Calculated properties

Compound; Symmetry; System; Functional; ⁶⁹Ga quadrupolar coupling constant C_Q [MHz]; net unpaired spin inside the atomic Voronoi polyhedron [electrons]
wurtzite GaN; P63mc; As on N's site next to Cd on Ga's site, charge 0, spin 1/2, about Cs symmetry, nucleus: Ga with 3 N at 1.92 to 1.94 Å and 1 As at 2.28 Å, 2.28 Å from the atom with the most spin; PBEsol on HSE06 geometries; 15.2; 0.010